Calculated properties

•N≡Ga3 center near the interface of Al2O3 on Al0.25Ga0.75N(0001), 1.0 Å into the Al0.25Ga0.75N from interface 2, the N face, (000-1), of Al0.25Ga0.75N against Al2O3, total charge 0, reaction: N• + H2 → N-H + H by HISS (remark: one path at one site in one model; a doubtful saddle; no saddle lies above both ends; not checked against measurements) → forward activation energy 0.00 eV, reverse barrier 0.50 eV
(Mg, Mo)-codoped w-AlN with Mg on 37.5% and Mo on 12.5% of cation sites, stress-free, one quasi-random Al24Mg18Mo6N48 cell by HSE06 (remark: not checked against measurements; an electronic state is unsure) → unit-cell dimension a 3.265 Å, cell length c 5.021 Å
an interstitial O2 molecule in amorphous In-Ga-Zn oxide (In:Ga:Zn = 5:1:3), at a site beside a void where it rests at charge -1 as a superoxide ion, with O bonded to In at 2.46 Å, and O bonded to Zn at 2.09 Å, Zn at 2.16 Å by DD-PBE0 (remark: a learned potential made the glass; not checked against measurements, and a related check on crystals missed; one site in one model) → charge-state transition level (1−/2−) under the CBM 0.52 eV
P21/c Hf0.5Zr0.5O2, clamped to the polar phase's (001) plane at -3% biaxial strain, in its own lowest orientation, one quasi-random Hf16Zr16O64 cell by r2SCAN+rVV10 (remark: not checked against measurements) → theoretical energy band gap 4.36 eV
beta-Si3N4 (P63/m), Mg in an interstitial position, charge +2, no free-carrier scattering, 1e20 defects/cm³, averaged over directions by r2SCAN + T-matrix and Boltzmann transport (remark: this method missed its lab check on dopants that give free carriers; the defect's scattering is probably a little low; this method makes the pure crystal's conductivity far too high; rough, as an atom is too loosely held to be harmonic) → lattice thermal conductivity κL at 200 K 225 W/m-K, lattice thermal conductivity κL at 400 K 106 W/m-K, lattice thermal conductivity κL at 600 K 68.5 W/m-K
single gas-phase pair of neutral Li and Nb atoms, lowest electronic state found, head-on collision, by centre-of-mass energy by scalar-relativistic r2SCAN (remark: not checked against measurements) → apsis of the collision at 1 eV 1.755 Å, apsis of the collision at 3 eV 1.559 Å, apsis of the collision at 10 eV 1.254 Å, apsis of the collision at 30 eV 0.988 Å, apsis of the collision at 100 eV 0.714 Å, apsis of the collision at 300 eV 0.501 Å
a-SiO_x with x = 1.5 (simulation cell: Si44O66), reaction Si-O + H2O → Si-OH + H-O of one molecule with one Si-O bond, at one 1.64 Å bond picked for a low transition state, with the attacked Si bonded to 3 O and 1 Si, and the leaving O to 2 Si at an angle of 141° to the bond by PBE0-D3(BJ) on r2SCAN+rVV10 geometries (remark: the glass is a bond-switching model) → theoretical zone-center band gap of the bare supercell before adding the molecule 4.58 eV, theoretical cell bandgap at the Γ point with the molecule adjacent, prior to reaction 4.62 eV, theoretical electronic gap of the cell at k = 0 in the transition state (TS) 4.58 eV, theoretical cell bandgap at the Γ point after the reaction 4.58 eV
hydrogen-passivated Si(100)-2×1 surface with one hydrogen atom on each dimer atom, etch step (*Si)2(*SiH)SnF + HF(g) → (*Si)(*SiH)SnF2 + *SiH (HF breaking the Sn-Si back bond; Sn in place of the reacting Si atom), 1.18 nm² cell by r2SCAN+rVV10 → interatomic distance between the newly bonded Sn and F atoms in the product 1.94 Å, interatomic distance between the newly bonded Si and H atoms in the product 1.49 Å
HF adsorbed on hydroxylated monoclinic HfO2(-111), with 2.3 terminal OH, 2.3 bridging OH and 2.3 H2O per nm², coverage 0.76 per nm², intact by RPA+rSE@PBEsol//r2SCAN+rVV10 (remark: not checked against measurements; at best metastable, as a reacted form is lower in r2SCAN+rVV10) → adsorption energy (negative if bound) -0.75 eV
C in place of one Al atom 1.1 Å below the Al-terminated Al3Ta(110) surface, C relaxes off the site by r2SCAN+rVV10 on rescaled rev-vdW-DF2 geometries (remark: the same calculation in rev-vdW-DF2 missed its lab check on pure metals) → substitutional defect formation energy (μ_C from gaseous CH4 minus 2 H2, μ_Al from bulk solid Al) 4.02 eV, segregation energy E_seg with respect to the same type of site at a depth of 4.0 Å (negative if this site is favoured) 0.46 eV
gas-phase reaction WMe6 + H2O → WMe5(OH) + CH4 by ωB97M(2)//PBE0-D3(BJ) (remark: not checked against measurements; the barrier from the reactants' complex may be much higher) → one-step barrier height in enthalpy at 298 K with respect to the free reactants 36.9 kJ mol⁻¹
OsO⁻ + O dissociation channel of electron attachment to an isolated OsO2 molecule by r2SCAN-D4//ωB97X-D3(BJ) (remark: not checked against measurements) → thermochemical threshold at 0 K 4.72 eV
Ge(111) with a monolayer of H (one on each outermost Ge atom), etch step (*Ge)3GeH + H2O(g) → (*Ge)3Ge(OH) + H2(g) (H2O replacing H), 1.25 nm² cell by HSE06-D3(BJ)//r2SCAN+rVV10 (remark: its k-points omit Γ, so the gap may be too wide) → theoretical initial thin-slab band gap including surface states 1.82 eV, HOMO level of the slab before the etch step (E_vac = 0) -4.88 eV, LUMO level of the slab before the etch step (E_vac = 0) -3.06 eV, theoretical transition-state bandgap of the thin slab with surface states 1.82 eV, theoretical band gap Eg of the thin slab after reaction (surface states included, any gas-phase product removed) 1.82 eV, E_HOMO − E_vac of the slab (after the step, any gaseous product desorbed) -4.94 eV
gas-phase dissociative electron attachment e⁻ + MoCp2F2 → MoCp2F⁻ + F by PBE0-D3(BJ)//ωB97X-D3(BJ) (remark: not checked against measurements) → thermochemical threshold at 0 K 3.08 eV
bare W(110) surface, HfCl4 adsorbed on a full inhibitor layer of pyrrole (bound by pyrrole → C4H4N* + ½ H2; 4.7 per nm²), less one molecule per cell,, 1.48 nm² cell by transition-state theory on optB88-vdW//r2SCAN+rVV10 (remark: not checked against measurements; with estimated vibrations) → Arrhenius Ea for molecular desorption at 250 °C 1.18 eV, decadic logarithm of the molecular desorption rate constant in s⁻¹ at 150 °C 4.3, decadic logarithm of the molecular desorption rate constant in s⁻¹ at 250 °C 7.0, decadic logarithm of the molecular desorption rate constant in s⁻¹ at 350 °C 8.8
CoSi (P213), freestanding 0.76-nm-thick (111)-oriented thin film, 12 atomic layers, unlike faces with the top one Co-terminated and cut 0.71 Å above the next Si layer by PBEsol on rescaled r2SCAN geometries (remark: functionals differ widely on its moments) → maximum atomic magnetic moment 0.32 μ_B, minimum local magnetic moment (negative if antiparallel to the largest) -0.01 μ_B, sum of local magnetic moments per 24-atom cell 1.49 μ_B
the reaction NH3* + F* → NH2* + HF* on Al-terminated Al3Ti(110) by harmonic transition-state theory on rev-vdW-DF2 (remark: this method missed its lab check on barriers) → log10 of the reverse rate coefficient in s⁻¹ per surface site at 300 °C, for unit coverages of the reacting species 7.9
Cu2O(100) with 5.6 bridging OH per 100 Å² (model for the native oxide on copper), reaction O-H* + Ru(EtCp)2 → O-Ru(EtCp)* + EtCpH (Ru(EtCp)2 = bis(ethylcyclopentadienyl)ruthenium), 1.43 nm² cell, gas at 10 Pa by transition-state theory on optB88-vdW//r2SCAN+rVV10 (remark: r2SCAN+rVV10 missed its lab check on sticking probabilities; with estimated vibrations) → log10(net TOF / s⁻¹) at 150 °C, without competing reactions -13.8, log10(net TOF / s⁻¹) at 250 °C, without competing reactions -10.9, log10(net TOF / s⁻¹) at 350 °C, without competing reactions -9.0, log10(net TOF / s⁻¹) at 450 °C, without competing reactions -7.6
InGaZnO4 (amorphous), O atom (bonded to 2 In, 1 Ga and 1 Zn; 3.25 Å from the defect) at interstitial H (charge -1; as a hydroxyl; nearest metals Zn at 2.3 Å, Ga at 2.3 Å, Ga at 2.5 Å, Ga at 2.6 Å and Zn at 2.9 Å) by r2SCAN (remark: such values missed their lab check; a learned potential made the glass; it may ionize in a larger cell; metals trap two of the electrons, and in HSE06 such forms are almost never as stable as charge +1) → ¹⁷O NMR quadrupolar coupling parameter C_Q 1.96 MHz, quadrupolar asymmetry 0.40
gaseous Mo(C6H6)(CO)3, name: (benzene)tricarbonylmolybdenum by ωB97M-V//ωB97X-D3(BJ) → Mo 4d character of the vertically ionized orbital 59 %, C 2p character of the vertically ionized orbital 26 %, O 2p character of the vertically ionized orbital 13 %, RMS radius of the orbital vacated by vertical ionization 1.9 Å
e + Sn(NH2)2 → NH2 + Sn(NH2)+ + 2e (dissociative ionization, gas phase) by CCSD(T)//ωB97X-D3(BJ) (remark: not checked against measurements) → thermochemical threshold at 0 K 9.84 eV
α-cristobalite SiO2(101) with 4.9 single silanols per nm², Ta atom (in Cl4Ta; bonded to 4 Cl, and to 2 O of the surface) of the adsorbed product of the step O-H* + TaCl5 → O-TaCl4* + HCl, coverage 0.61 per nm² by r2SCAN+rVV10 (remark: the product may have lower forms) → distance from Ta to its nearest bonded Cl neighbour 2.26 Å, longest Ta-Cl bond distance 2.37 Å, smallest r(Ta–O) to a substrate atom 1.90 Å, d_max(Ta–O_surf) 2.34 Å, z coordinate relative to the highest non-hydrogen atom of the slab without adsorbate 1.3 Å
the second transition state in the aqueous oxidation of the Si-Si bond of Si(OSiH3)2(SiH3)-SiH3 (a cluster model of silicon under its native oxide) by HO2⁻, 3 further explicit waters, etchant at 1 mol/L, multistep oxidation; at this point: Si-O forms, Si-Si breaks and O-O breaks by B3LYP-D4/C-PCM → Si–Si(leaving group) distance 2.508 Å, unsigned wavenumber of the imaginary mode 373 1/cm
the reaction cyclo[C(O)CH2CHCHCHCHCH2CH]* → cyclo[C(O)CH2CHCHCHCHCHCH]* + H* on Cu(111) by optB88-vdW//rev-vdW-DF2 (remark: not checked against measurements) → surface reaction energy ΔE, each adsorbate in its own cell 0.11 eV
gaseous Pb(OH)2, name: dihydroxolead by binary-encounter-Bethe (BEB) theory on Hartree-Fock orbitals with an ωB97M-V threshold (remark: not checked against measurements; too low, as an outer core shell is left out) → electron-impact ionization rate constant (Maxwellian EEDF, Te = 2 eV) 1.6e-16 m³/s, electron-impact ionization rate constant (Maxwellian EEDF, Te = 3 eV) 1.4e-15 m³/s, electron-impact ionization rate constant (Maxwellian EEDF, Te = 5 eV) 9.4e-15 m³/s, electron-impact ionization rate constant (Maxwellian EEDF, Te = 10 eV) 4.9e-14 m³/s
single gas-phase pair of neutral Ir and Hg atoms, lowest electronic state found, head-on collision, by centre-of-mass energy by scalar-relativistic r2SCAN (remark: not checked against measurements) → apsis of the collision at 300 eV 1.033 Å, apsis of the collision at 1000 eV 0.788 Å, apsis of the collision at 3000 eV 0.594 Å
ZnS (F-43m), glide on (111) with slip vector 1/2[1-10], in the glide set by r2SCAN (remark: not checked against measurements) → unstable SFE with out-of-plane relaxation only 2833 mJ/m², fractional slip displacement at the energy maximum, relaxed only along the plane normal 0.5, ideal shear strength (atoms relaxed only normal to the slip plane) 26.50 GPa
4H-SiC (P63mc), B on Si's site, 4H polytype, charge 0, spin 1/2, on the hexagonal site of Si, about Cs symmetry by r2SCAN on HSE06 geometries → net unpaired spin on all boron atoms combined 0.02 electrons, net unpaired spin on all carbon atoms combined 0.93 electrons, net unpaired spin on all silicon atoms combined 0.05 electrons
reaction Mo(acac)* → Mo(CH3C(O)CHC(CH2)O)* + H* on Mo(321), acac: acetylacetonate by optB88-vdW//rev-vdW-DF2 (remark: the same calculation in rev-vdW-DF2 missed its lab check) → forward barrier Ea,fwd, referenced to the adsorbed reactant 0.57 eV
amorphous In-Ga-Zn oxide (In:Ga:Zn = 2:3:1), O atom (bonded to 2 In and 1 Ga; 2.24 Å from the defect) at an O vacancy holding two H (charge 0; as two H on metals; the missing O was bonded to 2 In, 1 Ga and 1 Zn; nearest metals In at 1.8 Å, Ga at 2.1 Å, Zn at 2.4 Å, In at 2.4 Å and In at 3.4 Å) by r2SCAN (remark: not checked against measurements; a learned potential made the glass; with the core hole its sign may differ) → O 1s binding energy shift in the initial-state approximation, relative to the O mean in the pristine film -0.04 eV, initial-state O 1s core-level shift (CLS) from the same atom's binding energy in the pristine structure 0.24 eV
wurtzite AlN with Li on 2.08% of the cation sites and Si on 4.17% of the cation sites, stress-free, one quasi-random Al45Si2LiN48 cell by HSE06 (remark: the same calculation in r2SCAN+rVV10 missed its lab check) → high-frequency dielectric constant perpendicular to the c axis 4.14, optical dielectric constant along the c-axis 4.32
phosphorus-doped 2H-MoS2 (P63/mmc) at a doping concentration of 2.3×10²¹ cm⁻³ (6.25% of S sites), bulk layered crystal, periodic array of neutral dopants, at the undoped r2SCAN+rVV10 lattice, no spin-orbit coupling by HSE06 on r2SCAN+rVV10 geometries (remark: not checked against measurements) → energy of the conduction valley at K relative to the band edge (undoped host) 0.002 eV, change on doping in the energy of the conduction valley at K relative to the band edge 0.027 eV